{"compound": "Na4H4ClF7", "space_group": "Cm", "method": "DFT-HSE06", "formation energy [eV/atom]": -2.18}
{"compound": "Sc5SiTe4", "space_group": "I4/m", "method": "DFT-PBEsol", "formation energy [eV/atom]": -1.14}